DFT results

DFT-HSE06 predicts that a slab model of the (100) surface of ordered Ba0.5Sr0.5Au2 (approximately 7 Å in thickness, {11-20}-oriented in the parent hexagonal frame, silver in place of the outermost gold) has a mean density of states in a window of roughly ±0.2 eV centred on EF of 0.280 states/eV per atom.

DFT-HSE06 gives a slab model of the (110) surface of Mo2Ti (~11 Å thick, outermost Ti replaced by Nb) (remark: doubtful) a mean density of states in a window of roughly ±0.2 eV centred on EF of 0.589 states/eV per atom.

r²SCAN+SOC gives the (11-20) surface of rhombohedral PdPt2Ge4 (space group R-3m) (thickness t = 6.0 Å) a mean density of states in a window of roughly ±0.2 eV centred on EF of 0.456 states/eV per atom.

vdW-DF-C09 predicts that the (100) surface of orthorhombic CoIr3 (space group Imm2) (thickness t = 8.1 Å) has a mean density of states in a window of roughly ±0.2 eV centred on EF of 1.583 states/eV per atom, an electron spin polarization in an energy window around EF of -11.45 % and a maximum site-projected spin moment of 1.610 Bohr magnetons.

DFT-HSE06 predicts that the (010) surface of monoclinic ordered Rb0.5K0.5N2 (space group C2/m) (thickness t = 8.9 Å) has a mean density of states in a window of roughly ±0.2 eV centred on EF of 0.582 states/eV per atom.

DFT-HSE06 gives orthorhombic Zn5Pd (space group Cmmm) a mean density of states in a window of roughly ±0.2 eV centred on EF of 0.208 states/eV per atom.

HSEsol predicts that the (110) surface of cubic ZnRhIrSi (space group F-43m) (thickness t = 6.3 Å) (remark: doubtful) has a mean density of states in a window of roughly ±0.2 eV centred on EF of 0.308 states/eV per atom.

DFT-HSE06 gives a slab model of the (100) surface of In4Cu2Au (approximately 11 Å thick, indexed in the ordered unit cell, with Ag on the outermost In sites) (remark: doubtful) a mean density of states in a window of roughly ±0.2 eV centred on EF of 0.374 states/eV per atom.